DFT (LDA) run on Ca3Mg8La (R3m) finished: average DOS within approximately ±0.4 eV of the Fermi level = 0.708 states/eV per atom